Computed values

WMo2ReS8 (space group Pm) was studied in PBE+D3(BJ), where its unit cell dimension a equals 6.258 Å, its unit-cell parameter b equals 3.134 Å, its lattice constant c equals 10.90 Å, its volumetric mass density equals 6.633 g/cm3, its ⟨d_NN⟩ equals 2.392 Å and its angle β between the conventional lattice vectors a and c equals 106.6 deg. Within DFT (PBE), a neutral lithium interstitial in ordered In0.25Ga0.25Al0.5P (space group P-42m) (32-atom host supercell) is found to have a greatest distance moved by any host atom of 0.091 Å. Within PBEsol+D3(BJ), the (010) surface of In3GaN4 (space group Cm) (3.5 Å film) is found to have a CBM depth below vacuum of 4.1 eV. Within PBE+D3(BJ), a 2D sheet of HfZr2Se6 (space group R-3) (3-layer-thick film) is found to have a cleavage energy E_cl of 0.5 J/m². A film with its surfaces parallel to the (110) planes of LiAlF4 (ca. 9 Å thick, outermost fluorine exchanged for chlorine) was studied in DFT (PBEsol), where its ionization potential equals 8.2 eV. A neutral xenon interstitial in wurtzite CdO (supercell size: 36 atoms, chemical potential limit: O-rich) was studied in DFT (PBEsol), where its defect formation energy equals 3.8 eV. Within r2SCAN meta-GGA, a neutral In-on-Cu antisite (site 2 of 4) in InCu7O4 (space group C2/m) (36-atom cell, from the pure elements) is found to have a defect formation energy of 0.0 eV. Within SCAN, a neutral oxygen-site vacancy (site 1 of 4) in SrPbTi2O6 (space group Pmm2) (30-atom host supercell) is found to have a M_tot per cell of 0.000 Bohr magnetons and a maximum local spin moment of 0.000 Bohr magnetons. Sodium on the magnesium site in ordered MgGa0.5Al1.5O4 (space group C2/m) (on 1 of 4 sublattice sites) was studied in SevenNet-0 (machine-learned potential), where its ΔE_sub equals 4.3 eV. Within DFT (PBEsol), a (0001)-oriented surface of 1T-Li2MnO2 (20.9 Å thick layer) (remark: doubtful) is found to have a CBM depth below vacuum of 1.3 eV. ordered Mg0.25Zn0.75O (space group Amm2) was studied in DFT (PBEsol), where its heat of formation equals -1.8 eV per atom. A (010)-oriented surface of ordered Sn0.4Ge0.6Se0.2Te0.8 (space group Cm) (8.5 Å thick layer) was studied in r2SCAN meta-GGA (remark: doubtful: the k-mesh, or the interpolation on it, may be too coarse), where its calculated energy band gap equals 0.6 eV. ordered Mg0.4Zn0.6O (space group Cm) was studied in PBE+D3(BJ) (remark: doubtful: the cell isn't fully relaxed), where its electron effective mass equals 0.23 m0. Tin on the gallium site in ordered In0.75Ga0.25Sb0.25P0.75 (space group R3m) (on 1 of 4 sublattice sites) was studied in DFT (PBEsol) (remark: doubtful: it includes the strain energy of another functional's geometry), where its ΔE_sub equals 1.0 eV. AgCuCl2 (space group P3m1) was studied in PET-MAD-S 1.6 (machine-learned potential), where its volume equals 22 Å^3/atom. Within DFT (PBEsol), the (11-20) surface of FeNiAs4 (space group R-3m) (6.1 Å film) (remark: doubtful) is found to have a ⟨d_NN⟩ of 2.370 Å, a vertical distance between the film's topmost and bottommost nuclei of 4.103 Å and a minimum atomic pair distance r_min of 2.280 Å. InSbY3Al3N8 (space group Pm) was studied in DFT (PBEsol) (remark: doubtful), where its hole effective mass (harmonic mean over directions) equals 1.451 m0. Within PBE0@PBE, Ga2Al5P2As5 (space group Cm) is found to have a calculated largest spacing between adjacent energy levels near the Fermi level of 2.486 eV and a calculated energy gap between occupied and unoccupied states of 2.486 eV. Within DFT (PBE), a (001)-oriented surface of cubic NbC (13.3 Å thick layer) is found to have a density of states within about 0.2 eV of the Fermi energy of 0.333 states/eV per atom. Silicon on the phosphorus site (4-fold site) in AlB2P2As (space group Cm) (ε_biaxial = +3%, strain plane (10-10) in the ordered-cell basis, doping level 1/8) was studied in PBE+D3, where its density of states within about 0.4 eV of the Fermi energy equals 0.189 states/eV per atom. Within r2SCAN meta-GGA, ZrTiSn2 (space group Pmn21) (remark: doubtful: it includes the strain energy of another functional's geometry) is found to have a heat of formation of -0.3 eV per atom. Within DFT (PBEsol), a neutral chromium-on-tellurium antisite defect (site 2 of 4) in a sheet of VCr2SeSTe4 (27-atom host supercell) (remark: not the ground state; doubtful) is found to have a density of states within about 0.4 eV of the Fermi energy of 0.589 states/eV per atom, a near-E_F spin polarization of 18.72 %, a M_tot per cell of 8.451 Bohr magnetons and a maximum local spin moment of 2.513 Bohr magnetons. A (100)-oriented surface of beta-Ga2O3 (space group C2/m) (6.0 Å thick layer) was studied in MACE-MPA-0 (machine-learned potential), where its surface energy equals 0.4 J/m². Within r2SCAN meta-GGA, PtRuPd2Ni2Si3 (space group Amm2) is found to have a density of states within about 0.4 eV of the Fermi energy of 0.424 states/eV per atom.